Crystal	Space group	System	Method	Remark	Mean electron mass [m_e]	expt.
thortveitite-type In2Ge2O7	-	-	rev-vdW-DF2	-	0.23	-
O6 Pb2 Ti1 Zr1	#160	-	r2SCAN meta-GGA	-	1.34	-
Ge1 Si3	#31	(001) biaxial strain, ε = -0.75%	DFT (PBEsol)	doubtful: the k-points may have missed a band edge, or a crossing of bands	0.42	-
tetragonal BaTiO3	P4mm	-4.5% uniaxial strain along [001], other dimensions held	DFT (PBEsol)	-	0.60	unstrained BaTiO3 (P4mm): electron mass = 6.5 m_e
Al1 Ga3 O6	#8	-	DFT (PBE)	-	0.26	-
Os1 Sb1 Se1	#14	(001) biaxial strain, ε = +0.8%	DFT (PBEsol)	-	0.60	-
Al4PAs3	Pmm2	-	DFT (PBE)	-	0.37	-
BaSrZr2O6	Pmm2	-0.75% biaxial strain in the (001) plane	r2SCAN meta-GGA	-	0.54	-
Al2 Ga1 P3	#156	-	revPBE+D3(BJ)	-	0.34	-
Hf3 S1 Se5	#146	(0001) biaxial strain, ε = -1%	optB88-vdW	-	0.46	-
Cu2 In1 O4 Y1	#164	-	DFT (PBEsol)	-	0.47	-
Hf2 N8 Si3 Zr1	#1	-	optB88-vdW	-	1.08	-
Al1 B1 In2 N4	#82	(001) biaxial strain, ε = +1%	DFT (PBEsol)	-	0.20	-
CsAsF6	R-3	-	DFT-LDA	-	0.97	-
Al5 In1 P6	#8	-	r2SCAN meta-GGA	doubtful	0.33	-
Ga2 In1 Lu1 O6	#146	(0001) biaxial strain, ε = -0.8%	PBEsol+D3	-	0.26	-
Ga1 Lu2 O6 Sc1	#187	uniaxial strain ∥ [1-100]: +4.5%, transverse dimensions constant	vdW-DF2	-	0.91	-
As1 Ba2 Br2 Cs1	#187	-	DFT (PBEsol)	-	0.28	-
ZnSiO3	Imm2	+2% biaxial strain in the (010) plane	DFT (PBEsol)	-	0.31	-
Be1 Se4 Zn3	#160	-	DFT (PBEsol)	-	0.12	-
Ag1 Rb5 Se3	#189	-	r²SCAN+D3(BJ)	-	0.30	-
Br1 Cl2 Cs3	#71	-1.2% [100] uniaxial strain	r2SCAN meta-GGA	-	0.39	-
O7 Sn2 Sr3	#139	-	DFT (PBE)	-	0.32	-
Sr2PbTiO6	I4/m	-	r2SCAN meta-GGA	-	0.39	-